Simulation summary

When Sb$_{3}$O$_{4}$F (space group P2$_{1}$/c, monoclinic) is calculated with HSE06, the calculated least direct gap is 3.99 eV, the calculated band gap with spin-orbit coupling is 3.96 eV and the calculated least direct gap with spin-orbit coupling is 3.96 eV.

We ran r²SCAN on Li2AgPuCl6 (space group R3) and found that its sizes of spin moments (with spin-orbit coupling, Pu) is 4.55 μB and its net spin moment (with spin-orbit coupling) is 4.85 μB per formula unit.

When Na$_{2}$ScGaBr$_{6}$ (space group R3, rhombohedral) is calculated with r2SCAN+rVV10, the electron mass (in the ab plane) is 2.9 m_e and the electron mass (along c) is 2.3 m_e.

When Li$_{4}$CrRhO$_{6}$ (space group P1, triclinic) is calculated with r2SCAN+U, the hole mass (at 3° from [1−10]) is 2.5 m_e, the hole mass (at 12° from c) is 13 m_e and the hole mass (at 17° from [11−1]) is 21 m_e.

We ran r2SCAN+U+rVV10 on KSrFeCl$_{5}$ (space group C2/c, monoclinic) and found that its energy above hull is 95 meV/atom and its density is 2.44 g/cm³.

We ran r²SCAN on tetragonal NdRu2Si2 (space group I4/mmm, no. 139) and found that its field gradient Vzz (Ru) is 5.89 ×10²¹ V/m², its field gradient's asymmetry (Ru) is 0.00, its quadrupole coupling size (Ru) is 65.6 MHz, its highest NQR line (Ru) is 19.7 MHz, its field gradient Vzz (Si) is 2.98 ×10²¹ V/m² and its field gradient's asymmetry (Si) is 0.00.

When Zr$_{4}$SnSiC$_{2}$ (space group P$\bar{6}$m2, hexagonal) is calculated with r²SCAN, the absorption of a small sphere in water (400 to 700 nm) is 14 μm²/μm³ and the absorption of a small sphere in water (700 to 1350 nm) is 6.5 μm²/μm³.

When HfNbSi$_{2}$ (space group Pmc2$_{1}$, orthorhombic) is calculated with r²SCAN, the width of hyperbolic range is 0.00 eV and the mean interband ε2 from 800 to 2500 nm is 35.

We ran r²SCAN on Y4TiO4Se4 (space group C2/m) and found that its hole mass (along b) is 0.29 m_e, its hole mass (at 7° from a) is 1.4 m_e and its hole mass (at 7° from the normal to the ab plane) is 6.5 m_e.

We ran r2SCAN+rVV10 shifted to the HSE06 gap on KLi2CuI4 (space group I-42m) and found that its refractive index at long wavelengths is 1.92, its electronic permittivity is 3.68, its refractive index at 589 nm is 1.97, its birefringence at long wavelengths is 0.050, its birefringence at 589 nm is 0.055 and its Abbe number is 24.

When MoOs$_{3}$ (space group P6$_{3}$/mmc, hexagonal) is calculated with r²SCAN, the mean interband ε2 from 800 to 2500 nm is 42.

We ran r²SCAN on RhGe (rhodium germanide) (space group Pnma, orthorhombic) and found that its bulk modulus is 169 GPa.

We ran r²SCAN on AgAl$_{6}$ (space group P$\bar{1}$, triclinic) and found that its interband ε2 (3 eV) is 10 and its interband ε2 (5 eV) is 1.9.

We ran r²SCAN on BaCrS$_{3}$ (space group Cm, monoclinic) and found that its formation energy is -1.4 eV per atom.

We ran r2SCAN+rVV10 on SrCuAgSb$_{2}$ (space group I$\bar{4}$m2, tetragonal) and found that its formation energy is -0.4 eV per atom.

We ran r²SCAN on Ca$_{3}$AgAl$_{3}$Ge$_{2}$ (space group P$\bar{6}$2m, hexagonal) and found that its electrons per atom (filled shells, Ag 4d) is 9.7, its band centre from the Fermi level (filled shells, Ag 4d) is -5.77 eV, its electrons per atom (filled shells, Al 3p) is 2.5, its band centre from the Fermi level (filled shells, Al 3p) is -3.13 eV, its electrons per atom (filled shells, Ge 4s) is 1.5 and its band centre from the Fermi level (filled shells, Ge 4s) is -8.61 eV.

When YScPdAg (space group F$\bar{4}$3m, cubic) is calculated with r²SCAN, the colour CIELAB (L*) is 76, the colour CIELAB (a*) is -6, the colour CIELAB (b*) is 33 and the colour CIELAB (C*) is 33.

When Fe$_{4}$NiPt$_{4}$ (space group I4/mmm, tetragonal) is calculated with r²SCAN, the interband ε2 (0.5 eV) is 65, the interband ε2 (0.75 eV) is 35, the interband ε2 (1 eV) is 32, the interband ε2 (1.25 eV) is 34, the interband ε2 (1.5 eV) is 32 and the interband ε2 (2 eV) is 26.

We ran r²SCAN on Pr$_{6}$N$_{3}$S$_{4}$Cl (space group Pnma, orthorhombic) and found that its electron mass (along b) is 0.95 m_e, its electron mass (along a) is 1.9 m_e and its electron mass (along c) is 2.5 m_e.

When Sc$_{5}$Ru$_{2}$ (space group C2/c, monoclinic) is calculated with r²SCAN, the resistivity times mean free path along worst axis is 40.5 ×10⁻¹⁶ Ω m².

When Ba$_{2}$Ca$_{2}$Bi$_{2}$S (space group I4/mmm, tetragonal) is calculated with HSE06+SOC, the electron mass in the lightest direction is 0.15 m_e, the electron mass in the heaviest direction is 1.2 m_e, the electron density of states mass is 0.27 m_e, the effective density of conduction states at 300 K is 3.5e+18 per cm³, the hole mass is 0.17 m_e and the hole mass in the lightest direction is 0.12 m_e.

When Mg$_{3}$MnN$_{3}$ (space group P6$_{3}$/mmc, hexagonal) is calculated with HSE06, the calculated least direct gap is 1.66 eV.

We ran r²SCAN on In6SbO12 (space group R-3) and found that its bulk modulus is 172 GPa.

We ran r2SCAN+U+rVV10 on Cu$_{2}$AsCl$_{6}$ (space group C2/c, monoclinic) and found that its mean Bader basin volume (Cu) is 13.9 Å³, its mean Bader basin volume (As) is 15.7 Å³ and its mean Bader basin volume (Cl) is 28.3 Å³.